Crystal, Space group, Case, Method, Remark, Result, measured
LaNiGe, No. 129, -, DFT (r2SCAN), -, energy of formation -0.7 eV per atom, -
perovskite LaScO3, -, "Hf_Sc, sublattice concentration 1/8", MACE-MPA-0 (machine-learned potential), -, substitution energy -0.1 eV, -
Ag2Zn2AlGaTe6, No. 1, -, DFT-PBEsol, -, energy of mixing from AgZnGaTe3 and AgZnAlTe3 in the Cm structure 0.241 meV/atom, -
Mg2PdNi, P4/mmm, -, MVS, -, density of states within about 0.4 eV of the Fermi level 0.376 states/eV per atom, -
Ru4RhPt3, P4mm, "(110) surface, 3.8 Å film", DFT (LDA), doubtful: it includes the strain energy of another functional's geometry, surface energy 3.2 J/m², -
hexagonal close-packed Ni, -, "(11-20) surface plane, film 7.3 angstroms in thickness", DFT (LDA), doubtful: it includes the strain energy of another functional's geometry, surface energy 2.9 J/m², "Ni (Fm-3m): mean surface energy 1.94 J/m² (at melting point, in vacuum, zero creep)"
Sc2CoAl4Ge2, No. 139, -, DFT (r2SCAN), -, density of states within about 0.2 eV of the Fermi level 0.238 states/eV per atom, -
tolbachite (CuCl2), -, "atomically thin sheet, 1L", r²SCAN+D3(BJ), -, ionization potential 7.1 eV, -
Ti5WGe2Si2, No. 65, "(100) surface plane, film 5.3 angstroms in thickness", DFT (r2SCAN), -, density of states within about 0.2 eV of the Fermi level 0.912 states/eV per atom, -
AuInSb, F-43m, "(110) surface, 9.4 Å film", DFT (LDA), doubtful, density of states within about 0.2 eV of the Fermi level 0.554 states/eV per atom, -
Zr3NbC4, Cmmm, "neutral H interstitial, 32-atom cell, from the pure elements", hybrid DFT (HSE06), doubtful: it includes the strain energy of another functional's geometry, defect formation energy 1.0 eV, -
AgGe2AsP2, No. 9, -, SevenNet-0 (machine-learned potential), -, volume 23 Å³ per atom, -